Simulation summary

1. 3C-SiC (F-43m), Cl on the C site, q = +1, without phonon-carrier scattering: HSE06 (partly with r2SCAN force constants) + T-matrix and Boltzmann transport (remark: the same calculation in r2SCAN missed its lab check on dopants that give free carriers; the defect's scattering is probably a little low; may not be converged in the phonon mesh; from a small supercell, whose images affect the defect strongly) phonon thermal conductivity at 300 K and a defect density of 1 × 10¹⁷ cm⁻³ 539 W/m-K, lattice thermal conductivity κ_L (300 K, 1e18 defects/cm³) 521 W/m-K, k_L (300 K, defect conc. 1e19 cm⁻³) 424 W/m-K, phonon thermal conductivity at 300 K and a defect density of 1 × 10²⁰ cm⁻³ 245 W/m-K, k_L (300 K, defect conc. 1e21 cm⁻³) 113 W/m-K
2. beta-Si3N4 (P6_3/m), In on the Si site, -1 charge state, excluding phonon scattering by free carriers, isotropic average: r2SCAN + T-matrix and Boltzmann transport (remark: this method missed its lab check on dopants that give free carriers; the defect's scattering is probably a little low; may not be converged in the phonon mesh; rough, as it's largely extrapolated to long waves; this method makes the pure crystal's conductivity far too high) k_L (300 K, defect conc. 1e21 cm⁻³) 21.4 W/m-K
3. zinc-blende BN, H interstitial, q = -1, n_def = 1 × 10²⁰ cm⁻³, no scattering by free carriers: HSE06 (partly with r2SCAN force constants) + T-matrix and Boltzmann transport (remark: the same calculation in r2SCAN missed its lab check on dopants that give free carriers; the defect's scattering is probably a little low) lattice thermal conductivity at 300 K with defect scattering from force-constant changes only (defect mass neglected) 475 W/m-K
4. 2H-AlN, Fe interstitial, charge state +2, free-carrier scattering neglected, defect concentration 1 × 10²⁰ cm⁻³, directionally averaged: PBEsol (partly with r2SCAN force constants) + T-matrix and Boltzmann transport (remark: the same calculation in r2SCAN missed its lab check on dopants that give free carriers; the defect's scattering is probably a little low) lattice thermal conductivity at 300 K with defect scattering from force-constant changes only (defect mass neglected) 200 W/m-K
5. monoclinic Ga2O3, C on the Ga site, average over crystal directions, C relaxed away from the tetrahedral Ga position, charge state +1, phonon–carrier scattering not included: PBEsol (partly with r2SCAN force constants) + T-matrix and Boltzmann transport (remark: the same calculation in r2SCAN missed its lab check on dopants that give free carriers; the defect's scattering is probably a little low) phonon thermal conductivity at 300 K and a defect density of 1 × 10¹⁷ cm⁻³ 17.0 W/m-K, lattice thermal conductivity κ_L (300 K, 1e18 defects/cm³) 16.9 W/m-K, k_L (300 K, defect conc. 1e19 cm⁻³) 16.5 W/m-K, phonon thermal conductivity at 300 K and a defect density of 1 × 10²⁰ cm⁻³ 13.8 W/m-K, k_L (300 K, defect conc. 1e21 cm⁻³) 7.56 W/m-K
6. corundum (Al2O3), H on the O site, q = +1, n_def = 1 × 10²⁰ cm⁻³, no scattering by free carriers: PBEsol (partly with r2SCAN force constants) + T-matrix and Boltzmann transport (remark: the same calculation in r2SCAN missed its lab check on dopants that give free carriers; the defect's scattering is probably a little low) phonon thermal conductivity normal to the c-axis at 300 K 33.1 W/m-K, κ_ph(300 K) along c 33.8 W/m-K
7. cubic GaAs, C on the Ga site, charge state q = 0, spin S = 1/2, defect density 1×10²⁰ cm⁻³: HSE06 (partly with r2SCAN force constants) + T-matrix and Boltzmann transport (remark: the same calculation in r2SCAN missed its lab check; leaves out scattering by the defect's spin or reorientation; the change in the bonds probably reaches beyond the atoms calculated; from a small supercell, whose images affect the defect strongly) κ_L (300 K, boundary MFP 20 nm) 5.80 W/m-K, κ_L (300 K, boundary MFP 100 nm) 11.4 W/m-K, κ_L (300 K, boundary MFP 1000 nm) 19.8 W/m-K
8. cubic C (Fd-3m), B at a substitutional site, q = -1, n_def = 1 × 10²⁰ cm⁻³, no scattering by free carriers: PBEsol (partly with r2SCAN force constants) + T-matrix and Boltzmann transport (remark: the same calculation in r2SCAN missed its lab check on dopants that give free carriers) κ_L (300 K, defect mass perturbation only) 2280 W/m-K, lattice thermal conductivity κ_L at 300 K including only the force-constant perturbation of the defect 2000 W/m-K
9. rhombohedral ZnInGaO4 (R3m), Be on the In site, modelled as ordered, net defect charge -1 e, off-centre relaxation of Be, scattering by free carriers omitted, mean over directions: HSE06 (partly with r2SCAN force constants) + T-matrix and Boltzmann transport (remark: the same calculation in r2SCAN missed its lab check on dopants that give free carriers; the defect's scattering is probably a little low; the real, disordered material conducts heat much less well) phonon thermal conductivity at 300 K and a defect density of 1 × 10¹⁷ cm⁻³ 25.4 W/m-K, lattice thermal conductivity κ_L (300 K, 1e18 defects/cm³) 25.3 W/m-K, k_L (300 K, defect conc. 1e19 cm⁻³) 24.7 W/m-K, phonon thermal conductivity at 300 K and a defect density of 1 × 10²⁰ cm⁻³ 20.9 W/m-K, k_L (300 K, defect conc. 1e21 cm⁻³) 12.0 W/m-K